A neutral Ga vacancy (V_{Ga}) (site 1 of 2) in Ga2InScO6 (No. 146) (40-atom host supercell, chemical potentials taken from the elemental phases) was studied in DFT-r2SCAN, where its E_f equals 9.4 eV. Within DFT-PBE, the (0001) surface of GaAlO3 (R-3) (4.4 Å film) (remark: doubtful: it includes the strain energy of another functional's geometry) is found to have a surface energy γ of 1.4 J/m². Ni2CoFe3 (1 1 0) (No. 47) (8.2 Å thick layer) was studied in DFT-PBE, where its electron work function equals 4.9 eV. A neutral Sn vacancy (V_{Sn}) (site 1 of 2) in Sn3SiO8 (No. 65) (simulation box of 24 atoms) was studied in HSE03, where its calculated largest gap near E_F equals 1.079 eV, its calculated E_LUMO − E_HOMO equals 0.190 eV, its total magnetization of the cell equals 3.998 Bohr magnetons and its largest atomic spin magnetic moment equals 0.701 Bohr magnetons. A neutral H interstitial (H_{i}) in Si5C4Ge (No. 82) (40-atom host supercell, chemical potentials taken from the elemental phases) was studied in DFT-PBEsol (remark: doubtful: it includes the strain energy of another functional's geometry), where its E_f equals 1.5 eV. Within DFT-PBE, a (100) thin film of Ti2Hf (approx. thickness: 7 Å, orientation: {111} (parent cubic basis), substitution: Nb for outermost Ti) is found to have an electron work function of 4.5 eV. Within PBE+D3(BJ), a two-dimensional (2D) nanosheet of Bi2Te3 (No. 166) (2 ML) is found to have an ionisation energy of 5.0 eV. As measured, Bi2Te3 (R-3m) has an ionisation energy of 5.3 eV (photoemission threshold). Rh2CeP2 (1 0 0) (No. 129) (4.1 Å thick layer) was studied in DFT-PBEsol, where its average nearest-neighbor distance ⟨d_NN⟩ equals 2.427 Å, its film thickness (nucleus to nucleus) equals 2.471 Å and its shortest interatomic distance d_min equals 2.304 Å. Se (C2) was studied in revPBE+D3(BJ), where its calculated VBM–CBM gap equals 0.5 eV. As measured, Se (grey selenium) has a band gap of 1.8 eV (300 K). The (100) surface of SnSi (I-4m2) (16.1 Å film) was studied in SevenNet-0 (machine-learned potential), where its surface energy γ equals 0.2 J/m². Within MACE-MPA-0 (machine-learned potential), neutral Nb on the Na site (Nb_{Na}) in Nb2LiNaO6 (No. 146) (40-atom host supercell, chemical potentials taken from the elemental phases) is found to have an E_f of 0.9 eV. Within DFT-r2SCAN, Fe2MoB4 (No. 71) is found to have a density of states within about 0.2 eV of the Fermi energy of 0.402 states/eV per atom, a DOS spin polarization near E_F of -44.58 % and a largest atomic spin magnetic moment of 1.185 Bohr magnetons. A (001) film of MnP (about 9 Å thick) was studied in RPBE, where its calculated VBM–CBM gap equals 0.0 eV. HfZrCN (R3m) was studied in DFT-PBE (remark: doubtful: it includes the strain energy of another functional's geometry), where its formation energy per atom equals -1.5 eV per atom. A two-dimensional (2D) nanosheet of HgPBr (No. 8) (5 ML) was studied in PBE+D3(BJ), where its average nearest-neighbor distance ⟨d_NN⟩ equals 2.386 Å, its vertical distance between the top and bottom atoms equals 23.06 Å and its average spacing between adjacent layers equals 5.135 Å. CsErSe4 (P4/nbm) was studied in DFT-PBEsol (remark: not the ground state), where its magnetization M equals 0.5 Bohr magnetons per atom.